DFT results

According to BLYP, SrCaPI [No. 160] (remark: doubtful: it includes the strain energy of another functional's geometry) has a ΔE_f of -1.6 eV/atom. At the MACE-MPA-0 (machine-learned potential) level, TiV5Pt2 [No. 115] shows a volume per atom of 14 Å³ per atom. According to hybrid DFT (HSE06), a 2D form of Nb2Se3 has a DOS within ~0.4 eV of E_F of 0.302 states/eV per atom. According to r²SCAN+D3(BJ)-ATM, a neutral Sc-on-Zn antisite in Sc4PdZnAl2 [No. 166] (32-atom cell, chemical potentials of the pure elements) has a ΔE_f of 1.2 eV.